DFT results

A Ga atom (neighbours O at 1.84, 1.86 and 1.96 Å; H at 1.58 Å; nearest metal In at 2.80 Å; 1.58 Å from the defect) at an O vacancy holding two H (charge 0; as two H on metals; the missing O was bonded to 2 In and 1 Ga; nearest metals Ga at 1.8 Å, In at 2.3 Å, In at 2.4 Å, Ga at 3.2 Å and Ga at 3.4 Å) in a-InGaZnO4 at a low density of 5.24 g/cm³ was studied in r2SCAN (remark: not checked against measurements; a learned potential made the glass; with the core hole its sign may differ), where its initial-state Ga 1s binding-energy shift (relative to its element's mean in the defect-free film) equals 0.11 eV and its initial-state Ga 1s binding-energy shift (relative to the same atom without the defect) equals -0.32 eV.